Computed values

Formula & Symmetry & Functional & Result \\
\hline
NiAgC$_{4}$N$_{4}$ & Cmcm & rVV10 & lowest optical phonon at the zone centre (negative if imaginary) 20.01 cm⁻¹ \\
CdPbSb$_{2}$ (cadmium lead antimonide) & I$\bar{4}$2d & PET-OMAD-S (machine-learned potential) & bulk modulus 39 GPa \\
ScInS$_{2}$ (scandium indium sulfide) & R$\bar{3}$m & GGA-PBEsol & bulk modulus 55 GPa \\
SrB$_{2}$Te$_{4}$ & Cccm & TASK & mean electron mass 0.39 electron masses \\